First-principles data

compound, space group, system, theory, remark, result
SiO2 layer on the (111) surface of silicon, -, Si atom (bonded to 3 O at 1.62 to 1.64 Å and 1 Si at 2.45 Å; 1.3 Å from the defect's centre; 6.1 Å into the amorphous SiO2 from the interface) at an O vacancy (charge 0; 5.6 Å into the amorphous SiO2 from the interface) in a stack, r2SCAN ΔSCF on HSE06 geometries, atoms' shifts narrowly missed their lab check; one small model of the interface; the frozen core made Si's shifts 12% too large in test molecules; includes this model's interface dipole, Si 2p binding energy shift with respect to the average in the interior of defect-free silicon 3.05 eV
nitrided SiO2 on the 4H-SiC{0001} faces, -, Si atom (bonded to 3 C at 2.00 to 2.02 Å; 0.0 Å from the defect's centre; 0.5 Å into the 4H-SiC from the interface at the Si face (0001) of 4H-SiC) at a Si dangling bond (backed by three C) (charge -1; 0.5 Å into the 4H-SiC from the interface at the Si face (0001) of 4H-SiC) in a stack, PBEsol ΔSCF on HSE06 geometries, atoms' shifts narrowly missed their lab check; one small model of the interface; the frozen core made Si's shifts 12% too large in test molecules, Si 2p chemical shift relative to the same atom in the absence of the defect -1.86 eV; initial-state contribution to the Si 2p core-level shift relative to the same atom without the defect -1.56 eV; final-state relaxation contribution to the Si 2p BE shift vs. the same atom with no defect -0.30 eV
diamond cubic Si, Fd-3m, "interstitial Au, charge +1, atom: Si with 4 Si at 2.32 to 2.57 Å and 1 Au at 2.45 Å, 2.4 Å from the defect", HSE06 ΔSCF on r2SCAN geometries, such values missed their lab check; one k-point can split like atoms by about 0.3 eV; the frozen core may make Si's shifts 10 to 20% too large, ΔE_B(Si 2p) relative to the perfect crystal 0.61 eV